Calculated properties

At the DFT (PBEsol) level, Cd2ZnS2Se (Imm2) (+2% uniaxial strain along [100]) shows a volume of 24.0 Å³ per atom.